Computed values

- Ga₁₆Ir₃Y₄ (P4/mmm, tetragonal): r2SCAN absorptive part of the interband relative permittivity at 3 eV 18, absorptive part of the interband relative permittivity at 5 eV 11
- F₆GaK₂Tl (R3̄, rhombohedral): r2SCAN calculated minimum direct band gap with spin-orbit coupling 5.17 eV
- Al₆Cu₆In (Immm, orthorhombic): r2SCAN C44 25.2 GPa, C55 44.3 GPa, C66 35.1 GPa
- Cr₅RbTe₈ (C2/m, monoclinic): r2SCAN+rVV10 mean atoms-in-molecules (AIM) charge on Rb 0.81 e, mean atoms-in-molecules (AIM) charge on Cr 1.00 e, mean atoms-in-molecules (AIM) charge on Te -0.73 e
- IrNb₂Pd (P4/mmm, tetragonal): r2SCAN ρλ along the worst axis 9.99 ×10⁻¹⁶ Ω m²
- GaRh₄SiZn₂ (P4/mmm, tetragonal): r2SCAN compression modulus 221 GPa
- PbMgCr2O8 (P-3m1): HSE06 calculated band-gap energy 3.6 eV
- PmPr₂S₆Tl₃ (C2/m, monoclinic): r2SCAN+rVV10 energy spacing of the two uppermost valence bands 1.07 eV